PBEsol predicts that Pd5ZnSe in P4/mmm, tetragonal has a lowest optical phonon frequency at Γ (imaginary shown as negative) of 87.38 cm-1.
optB86b-vdW gives MnPd2Pb in Fm-3m, cubic a lowest optical phonon frequency at Γ (imaginary shown as negative) of 94.42 cm-1.
HSE06 gives Mo2Co3Ni in P-6m2, hexagonal (remark: doubtful) a lowest optical phonon frequency at Γ (imaginary shown as negative) of -594.3 cm-1.
HSE06+D3 gives LiH2I in Pmmn, orthorhombic a lowest optical phonon frequency at Γ (imaginary shown as negative) of -173.6 cm-1.